Simulation summary

With r²SCAN shifted to the HSE06 gap, we obtain for RbPu₂F₇ (space group Cmmm) an onset of direct absorption at 1 per μm of 4.04 eV, a calculated onset above band gap of 0.31 eV, an onset of direct absorption at 10 per μm of 6.66 eV, a direct absorption at 589 nm of 0.00 per μm and an efficiency of an ideal solar cell 0.5 μm thick by direct absorption of 0.1 %.

Calculations on KBiHgBr₆ (space group P312) with r²SCAN shifted to the HSE06 gap + SOC yield an onset of direct absorption at 1 per μm of 3.34 eV, a calculated onset above band gap of 0.15 eV, an onset of direct absorption at 10 per μm of 3.51 eV, a direct absorption at 589 nm of 0.00 per μm and an efficiency of an ideal solar cell 0.5 μm thick by direct absorption of 1.9 %.

With r²SCAN+U shifted to the HSE06 gap, we obtain for CrHfTaO₆ (space group P4₂nm) an onset of direct absorption at 1 per μm of 4.51 eV, a calculated onset above band gap of 0.41 eV, an onset of direct absorption at 10 per μm of 5.30 eV, a direct absorption at 589 nm of 0.00 per μm and an efficiency of an ideal solar cell 0.5 μm thick by direct absorption of 0.0 %.

With r²SCAN+U shifted to the HSE06 gap, we obtain for Fr₃CoF₆ (space group P-1) an onset of direct absorption at 1 per μm of 4.24 eV, a calculated onset above band gap of 0.03 eV, an onset of direct absorption at 10 per μm of 5.28 eV, a direct absorption at 589 nm of 0.00 per μm and an efficiency of an ideal solar cell 0.5 μm thick by direct absorption of 0.0 %.

With r²SCAN shifted to the HSE06 gap, we obtain for Rb₄CdF₆ (space group R-3c) an onset of direct absorption at 1 per μm of 7.33 eV, a calculated onset above band gap of 0.64 eV, an onset of direct absorption at 10 per μm of 7.97 eV, a direct absorption at 589 nm of 0.00 per μm and an efficiency of an ideal solar cell 0.5 μm thick by direct absorption of 0.0 %.

With r²SCAN+rVV10 shifted to the HSE06 gap, we obtain for Bi₄Po₂O₉Br₂ (space group P4mm) an onset of direct absorption at 1 per μm of 3.60 eV, a calculated onset above band gap of 0.85 eV, an onset of direct absorption at 10 per μm of 4.21 eV, a direct absorption at 589 nm of 0.00 per μm and an efficiency of an ideal solar cell 0.5 μm thick by direct absorption of 1.2 %.

With r²SCAN shifted to the HSE06 gap, we obtain for BaYZn₃GaO₇ (space group P6₃mc) an onset of direct absorption at 1 per μm of 4.05 eV, a calculated onset above band gap of 0.02 eV, an onset of direct absorption at 10 per μm of 5.07 eV, a direct absorption at 589 nm of 0.00 per μm and an efficiency of an ideal solar cell 0.5 μm thick by direct absorption of 0.0 %.

Calculations on Li₅Cr₂V₃O₁₀ (space group P-1) with r²SCAN+U shifted to the HSE06 gap yield an onset of direct absorption at 1 per μm of 2.80 eV, a calculated onset above band gap of 0.02 eV, an onset of direct absorption at 10 per μm of 2.86 eV, a direct absorption at 589 nm of 0.00 per μm and an efficiency of an ideal solar cell 0.5 μm thick by direct absorption of 6.7 %.

Calculations on Tl₂CaHgF₆ (space group P-1) with r²SCAN shifted to the HSE06 gap yield an onset of direct absorption at 1 per μm of 4.58 eV, a calculated onset above band gap of 0.23 eV, an onset of direct absorption at 10 per μm of 4.66 eV, a direct absorption at 589 nm of 0.00 per μm and an efficiency of an ideal solar cell 0.5 μm thick by direct absorption of 0.0 %.

Calculations on BaLaGa3O7 (space group Cmm2) with r²SCAN shifted to the HSE06 gap yield an onset of direct absorption at 1 per μm of 5.15 eV, a calculated onset above band gap of 0.03 eV, an onset of direct absorption at 10 per μm of 5.99 eV, a direct absorption at 589 nm of 0.00 per μm and an efficiency of an ideal solar cell 0.5 μm thick by direct absorption of 0.0 %.

Calculations on C₈H₁₂HgN₂S₂ (space group C2/c) with r²SCAN+rVV10 shifted to the HSE06 gap yield an onset of direct absorption at 1 per μm of 3.16 eV, a calculated onset above band gap of 0.01 eV, an onset of direct absorption at 10 per μm of 3.20 eV, a direct absorption at 589 nm of 0.00 per μm and an efficiency of an ideal solar cell 0.5 μm thick by direct absorption of 3.1 %.

With r²SCAN shifted to the HSE06 gap, we obtain for PbTiO3 (space group C2/c) an onset of direct absorption at 1 per μm of 4.02 eV, a calculated onset above band gap of 0.17 eV, an onset of direct absorption at 10 per μm of 4.24 eV, a direct absorption at 589 nm of 0.00 per μm and an efficiency of an ideal solar cell 0.5 μm thick by direct absorption of 0.0 %.

With r²SCAN shifted to the HSE06 gap, we obtain for InNbF₆ (space group R-3m) an onset of direct absorption at 1 per μm of 3.91 eV, a calculated onset above band gap of 0.04 eV, an onset of direct absorption at 10 per μm of 4.19 eV, a direct absorption at 589 nm of 0.00 per μm and an efficiency of an ideal solar cell 0.5 μm thick by direct absorption of 0.1 %.

Calculations on LiTi(CO₃)(PO₄) (space group P2₁) with r²SCAN shifted to the HSE06 gap yield an onset of direct absorption at 1 per μm of 4.82 eV, a calculated onset above band gap of 0.10 eV, an onset of direct absorption at 10 per μm of 4.98 eV, a direct absorption at 589 nm of 0.00 per μm and an efficiency of an ideal solar cell 0.5 μm thick by direct absorption of 0.0 %.

With r²SCAN shifted to the HSE06 gap, we obtain for Sr2OClF (space group C2/m) an onset of direct absorption at 1 per μm of 4.86 eV, a calculated onset above band gap of 0.33 eV, an onset of direct absorption at 10 per μm of 6.33 eV, a direct absorption at 589 nm of 0.00 per μm and an efficiency of an ideal solar cell 0.5 μm thick by direct absorption of 0.0 %.

With r²SCAN shifted to the HSE06 gap, we obtain for KZnPO4 (space group Pna21) an onset of direct absorption at 1 per μm of 6.87 eV, a calculated onset above band gap of 0.83 eV, an onset of direct absorption at 10 per μm of 7.44 eV, a direct absorption at 589 nm of 0.00 per μm and an efficiency of an ideal solar cell 0.5 μm thick by direct absorption of 0.0 %.

With r²SCAN shifted to the HSE06 gap, we obtain for 6H-ZnS (space group P6₃mc) an onset of direct absorption at 1 per μm of 3.43 eV, a calculated onset above band gap of 0.03 eV, an onset of direct absorption at 10 per μm of 4.63 eV, a direct absorption at 589 nm of 0.00 per μm and an efficiency of an ideal solar cell 0.5 μm thick by direct absorption of 1.5 %.

With r²SCAN shifted to the HSE06 gap, we obtain for Tl₃CeF₇ (space group Cm) an onset of direct absorption at 1 per μm of 2.96 eV, a calculated onset above band gap of 0.03 eV, an onset of direct absorption at 10 per μm of 3.14 eV, a direct absorption at 589 nm of 0.00 per μm and an efficiency of an ideal solar cell 0.5 μm thick by direct absorption of 5.0 %.

With r²SCAN+rVV10 shifted to the HSE06 gap, we obtain for C₁₀H₂₃NOZn (space group P-1) an onset of direct absorption at 1 per μm of 5.44 eV, a calculated onset above band gap of 0.13 eV, an onset of direct absorption at 10 per μm of 6.71 eV, a direct absorption at 589 nm of 0.00 per μm and an efficiency of an ideal solar cell 0.5 μm thick by direct absorption of 0.0 %.

With r²SCAN shifted to the HSE06 gap, we obtain for CsRb₃Tl₂F₆ (space group C2/m) an onset of direct absorption at 1 per μm of 5.35 eV, a calculated onset above band gap of 0.11 eV, an onset of direct absorption at 10 per μm of 5.36 eV, a direct absorption at 589 nm of 0.00 per μm and an efficiency of an ideal solar cell 0.5 μm thick by direct absorption of 0.0 %.

Calculations on YBiSiO₅ (space group Pbca) with r²SCAN shifted to the HSE06 gap + SOC yield an onset of direct absorption at 1 per μm of 4.89 eV, a calculated onset above band gap of 0.03 eV, an onset of direct absorption at 10 per μm of 4.96 eV, a direct absorption at 589 nm of 0.00 per μm and an efficiency of an ideal solar cell 0.5 μm thick by direct absorption of 0.0 %.

With r²SCAN shifted to the HSE06 gap, we obtain for BiAmV₂O₈ (space group I-4m2) an onset of direct absorption at 1 per μm of 3.36 eV, a calculated onset above band gap of 0.11 eV, an onset of direct absorption at 10 per μm of 4.96 eV, a direct absorption at 589 nm of 0.00 per μm and an efficiency of an ideal solar cell 0.5 μm thick by direct absorption of 1.0 %.

With r²SCAN shifted to the HSE06 gap, we obtain for Ag2TiF8 (space group P-3m1) an onset of direct absorption at 1 per μm of 2.78 eV, a calculated onset above band gap of 0.07 eV, an onset of direct absorption at 10 per μm of 2.78 eV, a direct absorption at 589 nm of 0.00 per μm and an efficiency of an ideal solar cell 0.5 μm thick by direct absorption of 7.3 %.

With r²SCAN+rVV10 shifted to the HSE06 gap, we obtain for CaH4I2O10·4H2O (space group C2/c) an onset of direct absorption at 1 per μm of 4.60 eV, a calculated onset above band gap of 0.25 eV, an onset of direct absorption at 10 per μm of 5.25 eV, a direct absorption at 589 nm of 0.00 per μm and an efficiency of an ideal solar cell 0.5 μm thick by direct absorption of 0.0 %.

Calculations on C17H13NO4 (space group P21) with r²SCAN+rVV10 shifted to the HSE06 gap yield an onset of direct absorption at 1 per μm of 3.59 eV, a calculated onset above band gap of 0.05 eV, an onset of direct absorption at 10 per μm of 3.59 eV, a direct absorption at 589 nm of 0.00 per μm and an efficiency of an ideal solar cell 0.5 μm thick by direct absorption of 0.9 %.

With r²SCAN shifted to the HSE06 gap, we obtain for Ra₃Si₆O₉N₄ (space group P3) an onset of direct absorption at 1 per μm of 6.73 eV, a calculated onset above band gap of 1.06 eV, an onset of direct absorption at 10 per μm of 7.39 eV, a direct absorption at 589 nm of 0.00 per μm and an efficiency of an ideal solar cell 0.5 μm thick by direct absorption of 0.0 %.

With r²SCAN shifted to the HSE06 gap, we obtain for RbNaO (space group P4/nmm) an onset of direct absorption at 1 per μm of 3.81 eV, a calculated onset above band gap of 0.14 eV, an onset of direct absorption at 10 per μm of 4.52 eV, a direct absorption at 589 nm of 0.00 per μm and an efficiency of an ideal solar cell 0.5 μm thick by direct absorption of 0.2 %.

Calculations on C18H36F6N4NiO6S4 (space group P-1) with r²SCAN+rVV10 shifted to the HSE06 gap yield an onset of direct absorption at 1 per μm of 4.30 eV, a calculated onset above band gap of 0.27 eV, an onset of direct absorption at 10 per μm of 4.41 eV, a direct absorption at 589 nm of 0.00 per μm and an efficiency of an ideal solar cell 0.5 μm thick by direct absorption of 0.0 %.

With r²SCAN+rVV10 shifted to the HSE06 gap, we obtain for C12H8CoN4O2 (space group P21/c) an onset of direct absorption at 1 per μm of 3.10 eV, a calculated onset above band gap of 0.13 eV, an onset of direct absorption at 10 per μm of 3.42 eV, a direct absorption at 589 nm of 0.00 per μm and an efficiency of an ideal solar cell 0.5 μm thick by direct absorption of 3.3 %.

Calculations on KAsBr₃ (space group C2/m) with r²SCAN+rVV10 shifted to the HSE06 gap yield an onset of direct absorption at 1 per μm of 3.63 eV, a calculated onset above band gap of 0.33 eV, an onset of direct absorption at 10 per μm of 4.10 eV, a direct absorption at 589 nm of 0.00 per μm and an efficiency of an ideal solar cell 0.5 μm thick by direct absorption of 0.9 %.

Calculations on K₂CdI₂F₂ (space group I4/mmm) with r²SCAN+rVV10 shifted to the HSE06 gap yield an onset of direct absorption at 1 per μm of 3.87 eV, a calculated onset above band gap of 0.13 eV, an onset of direct absorption at 10 per μm of 4.79 eV, a direct absorption at 589 nm of 0.00 per μm and an efficiency of an ideal solar cell 0.5 μm thick by direct absorption of 0.2 %.

Calculations on CuZnF₅ (space group C2/c) with r²SCAN shifted to the HSE06 gap yield an onset of direct absorption at 1 per μm of 3.16 eV, a calculated onset above band gap of 0.16 eV, an onset of direct absorption at 10 per μm of 3.50 eV, a direct absorption at 589 nm of 0.00 per μm and an efficiency of an ideal solar cell 0.5 μm thick by direct absorption of 3.5 %.